Calculations on Y on Hf's site next to a vacancy of O in monoclinic HfO2 in P21/c (on the O site with 3 Hf neighbours at a mean 2.08 Å, net spin 0 μB at charge +1 and 1 μB at charge 0, in a metastable form at charge 0) with HISS (remark: this method missed its lab check) yield a (+/0) defect level above the top of the valence band of 4.54 eV and a (+/0) defect level below the bottom of the conduction band of 2.04 eV.
Calculations on As on Si's site next to Sc on Si's site in 4H-SiC in P63mc (in its lowest form at each charge) with HSE06 (remark: not checked against measurements) yield a (+/0) defect level above the top of the valence band of 0.24 eV, a pressure coefficient of the (+1/0) charge transition level with respect to the valence band edge of 4 meV/GPa and a d[E_C − ε(+1/0)]/dP of -2 meV/GPa.
Calculations on O_N-V_N in beta-silicon nitride (first N site 3-coordinate by Si, mean 1.73 Å, second N site 3-coordinate by Si, mean 1.74 Å, spin-only moments 0 μB (charge +2) and 1 μB (charge +1), charge +2 in a higher-lying local minimum) with HISS (remark: one charge is never the lowest (negative U); the pair isn't bound at some charges; this method missed its lab check) yield a (2+/+) defect level above the top of the valence band of 2.31 eV and a (2+/+) defect level below the bottom of the conduction band of 4.31 eV.
Calculations on a single Ga atom inserted into an amorphous SiCN:H network with 21 at.% H (averaged over the lowest-energy site in each cell) with r2SCAN+rVV10 on r2SCAN geometries (remark: not checked against measurements; the glass is a bond-switching model; the guest binds to a flaw of the glass in some cells) yield a (+/0) defect level above the top of the valence band of 2.35 eV.
Calculations on Zr_Si-V_Si in quartz (silica) in P3₂21 (spin magnetic moments of 0 and 1 μB in charge states 0 and -1, respectively) with HSE06 yield a (0/-) defect level above the top of the valence band of 2.56 eV and a (0/-) defect level below the bottom of the conduction band of 5.26 eV.
With HSE06, we obtain for Co on Ba's site in rhombohedral BaTiO3 in R3m (remark: less sure for a partly filled d or f shell; the host's gap is unsure; this method missed its lab check) a (0/-) defect level above the top of the valence band of 3.86 eV and a (0/-) defect level below the bottom of the conduction band of 0.30 eV.
Calculations on Sr_Al in Al₃InP₄ in P4̄3m (alloy with ordered site occupancies) with G0W0@r2SCAN + r2SCAN relaxation energies (remark: the host's gap may be too narrow; not converged with the cell's size; not checked against measurements) yield a (0/-) defect level above the top of the valence band of 0.70 eV.
With r2SCAN, we obtain for S_Ge-Sn_Ge in Ge (germanium) (spin magnetic moments of 1 and 0 μB in charge states +1 and 0, respectively) (remark: it has rearranged away from the named sites; this method missed its lab check) a (+/0) defect level above the top of the valence band of 0.35 eV and a (+/0) defect level below the bottom of the conduction band of 0.10 eV.
With DD-r2SCAN, we obtain for Au_Si-B_Si in Si (silicon) (most stable geometry for each charge state) (remark: the spin is unsure) a (+/0) defect level above the top of the valence band of 0.25 eV, a pressure coefficient of the (+1/0) charge transition level with respect to the valence band edge of -6 meV/GPa and a d[E_C − ε(+1/0)]/dP of -11 meV/GPa.
With HSE06, we obtain for C on O's site next to Sn on In's site in bixbyite In2O3 in Ia-3 (in its lowest form at each charge) (remark: the pair may not be bound; its two charges lie on unlike sites or axes; not checked against measurements) a (2+/0) defect level above the top of the valence band of 2.33 eV, a pressure coefficient of the (+2/0) charge transition level with respect to the valence band edge of -5 meV/GPa and a d[E_C − ε(+2/0)]/dP of 42 meV/GPa.
Calculations on Au_Ti in rutile (titanium dioxide) (spin magnetic moments of 0 and 1 μB in charge states -1 and -2, respectively) with DD-r2SCAN (remark: depends on the cell's size; a lower state was found) yield a (-/2-) defect level above the top of the valence band of 2.30 eV and a (-/2-) defect level below the bottom of the conduction band of 1.18 eV.
With HSE06, we obtain for Nᵢ in AlN (aluminum nitride) (spin magnetic moments of 1 and 0 μB in charge states 0 and -1, respectively) a (0/-) defect level above the top of the valence band of 2.70 eV and a (0/-) defect level below the bottom of the conduction band of 2.89 eV.
Calculations on substitutional Si on the Se site in freestanding GaSe monolayer with dielectric-dependent range-separated hybrid r2SCAN (remark: such values missed their lab check) yield a (-/2-) defect level above the top of the valence band of 3.43 eV, a (-/2-) defect level below the bottom of the conduction band of 0.31 eV and a CTL (-1/-2) w.r.t. vacuum of -3.36 eV.
With DD-r2SCAN, we obtain for P_N-Fᵢ in GaN (gallium nitride) (spin magnetic moments of 1 and 0 μB in charge states 0 and -1, respectively) (remark: one charge is never the lowest (negative U)) a (0/-) defect level above the top of the valence band of 1.38 eV and a (0/-) defect level below the bottom of the conduction band of 2.31 eV.
With G0W0@r2SCAN + r2SCAN+rVV10 relaxation energies, we obtain for Auᵢ in CdI2-type hafnium disulfide (remark: a lower state may be missing; spin-orbit coupling matters here, and is left out; less sure for a partly filled d or f shell; a charge may not be stable; not converged with the cell's size; not checked against measurements) a (2+/+) defect level above the top of the valence band of 0.41 eV.
With r2SCAN, we obtain for Ge_Al-Hf_Al in corundum (alumina) (most stable geometry for each charge state) (remark: not checked against measurements) a (-/2-) defect level above the top of the valence band of 6.14 eV, a pressure coefficient of the (-1/-2) charge transition level with respect to the valence band edge of 32 meV/GPa and a d[E_C − ε(-1/-2)]/dP of 18 meV/GPa.
With r2SCAN with HSE06 band edges, we obtain for Re_Zr in ferroelectric orthorhombic zirconia (remark: spin-orbit coupling matters here, and is left out; less sure for a partly filled d or f shell; an unsure finite-size correction; the host's gap may be too narrow) a (3-/5-) defect level above the top of the valence band of 4.76 eV and a (3-/5-) defect level below the bottom of the conduction band of 0.74 eV.
Calculations on Pb_Ga in GaSb (gallium antimonide) with DD-RSH-CAM (remark: an unsure finite-size correction; spin-orbit coupling matters here, and is left out; a charge may not be stable; this method missed its lab check) yield a (+/0) defect level above the top of the valence band of 0.85 eV, a (+/0) defect level below the bottom of the conduction band of 0.16 eV, a (0/-) defect level above the top of the valence band of 0.88 eV and a (0/-) defect level below the bottom of the conduction band of 0.13 eV.
Calculations on Pb on Al's site in GaAlSb2 in P-4m2 (an ordered alloy) with G0W0@r2SCAN + r2SCAN+rVV10 relaxation energies (remark: spin-orbit coupling matters here, and is left out; not converged with the cell's size; not checked against measurements) yield a (+/0) defect level above the top of the valence band of 1.00 eV.
With DD-RSH-CAM + a hydrogenic model with r2SCAN's band mass, we obtain for Bi_S in B1 lead sulfide (remark: spin-orbit coupling matters here, and is left out; this method missed its lab check) a (0/-) defect level above the top of the valence band of 0.00 eV and a (0/-) defect level below the bottom of the conduction band of 0.59 eV.
With DD-RSH-CAM, we obtain for Ge on Se's site in MgZn7Se8 in F-43m (an ordered alloy, on the 16e site with 4 Zn neighbours at a mean 2.47 Å) a (4+/2+) defect level above the top of the valence band of 0.74 eV, a (4+/2+) defect level below the bottom of the conduction band of 2.46 eV, a (2+/+) defect level above the top of the valence band of 0.85 eV, a (2+/+) defect level below the bottom of the conduction band of 2.35 eV, a (+/0) defect level above the top of the valence band of 1.15 eV and a (+/0) defect level below the bottom of the conduction band of 2.05 eV.
Calculations on Pd_Ge in alpha-quartz germanium dioxide in P3₁21 with r2SCAN with HSE06 band edges (remark: less sure for a partly filled d or f shell; the host's gap may be too narrow) yield a (+/0) defect level above the top of the valence band of 1.66 eV, a (+/0) defect level below the bottom of the conduction band of 3.83 eV, a (0/-) defect level above the top of the valence band of 3.17 eV, a (0/-) defect level below the bottom of the conduction band of 2.31 eV, a (-/2-) defect level above the top of the valence band of 4.82 eV and a (-/2-) defect level below the bottom of the conduction band of 0.66 eV.
With DD-RSH-CAM, we obtain for In on Sn's site in Zn2SnO4 in P4122 (remark: a charge may not be stable; the carriers may be the host's own; the host's gap may be too wide; this method missed its lab check) a (+/0) defect level above the top of the valence band of 1.72 eV and a (+/0) defect level below the bottom of the conduction band of 3.06 eV.
With r2SCAN with HSE06 band edges, we obtain for Zr_Si in zircon-type hafnium silicate (remark: less sure for a partly filled d or f shell; an unsure finite-size correction; the carriers may be the host's own; a charge may not be stable; the host's gap may be too narrow) a (2-/4-) defect level above the top of the valence band of 6.94 eV and a (2-/4-) defect level below the bottom of the conduction band of 0.30 eV.
Calculations on Sn on Ga's site next to a vacancy of Zn in InGaZnO4 in P2/m (with its cations ordered, net spin 1 μB at charge +2 and 0 μB at charge +1) with r2SCAN (remark: one charge is never the lowest (negative U); this method missed its lab check) yield a (2+/+) defect level above the top of the valence band of 0.07 eV and a (2+/+) defect level below the bottom of the conduction band of 1.72 eV.
Calculations on an Y atom inserted into amorphous Si₂N₂O (averaged over the lowest-energy site in each cell) with r2SCAN+rVV10 on r2SCAN geometries (remark: not checked against measurements; a learned potential made the glass; the guest binds to a flaw of the glass in some cells; a charge between them is left out, as it didn't stay on the guest) yield a (3+/+) defect level above the top of the valence band of 0.46 eV.
With r2SCAN with HSE06 band edges + a hydrogenic model with r2SCAN's band mass, we obtain for Te_As in AlGa₇As₈ in F4̄3m (ordered alloy, 16e site, 4 Ga neighbours at a mean 2.46 Å) (remark: spin-orbit coupling matters here, and is left out; this method missed its lab check) a (+/0) defect level above the top of the valence band of 1.48 eV and a (+/0) defect level below the bottom of the conduction band of 0.01 eV.
Calculations on Ge_La in A-lanthanum oxide (total spin moment of 1 μB in the 0 charge state and 0 μB in the -1 charge state, with a metastable structure in the 0 charge state) with HSE06 (remark: one charge is never the lowest (negative U)) yield a (0/-) defect level above the top of the valence band of 2.38 eV and a (0/-) defect level below the bottom of the conduction band of 2.85 eV.
Calculations on a Bi-on-Al substitution in AlSb with r2SCAN+rVV10 with HSE06 band edges (remark: spin-orbit coupling matters here, and is left out) yield a (+/0) defect level above the top of the valence band of 0.73 eV and a (+/0) defect level below the bottom of the conduction band of 1.03 eV.
Calculations on Si_O in rhombohedral perovskite lanthanum aluminate with HSE06 (remark: not converged with the cell's size; r2SCAN misplaces the host's 4f levels; the host's gap may be too narrow) yield a (0/2-) defect level above the top of the valence band of 4.13 eV and a (0/2-) defect level below the bottom of the conduction band of 1.34 eV.
With r2SCAN, we obtain for Na_C in C (carbon) in Fd3̄m (spin magnetic moments of 3 and 2 μB in charge states 0 and -1, respectively) (remark: the spin is unsure; this method missed its lab check) a (0/-) defect level above the top of the valence band of 2.79 eV and a (0/-) defect level below the bottom of the conduction band of 1.57 eV.
With DD-RSH-CAM, we obtain for interstitial Cr in wurtzite BeO in P63mc (remark: a lower state may be missing; less sure for a partly filled d or f shell; the host's gap may be too wide; this method missed its lab check) a (3+/2+) defect level above the top of the valence band of 5.14 eV, a (3+/2+) defect level below the bottom of the conduction band of 6.52 eV, a (2+/+) defect level above the top of the valence band of 7.52 eV, a (2+/+) defect level below the bottom of the conduction band of 4.14 eV, a (3-/4-) defect level above the top of the valence band of 10.45 eV and a (3-/4-) defect level below the bottom of the conduction band of 1.21 eV.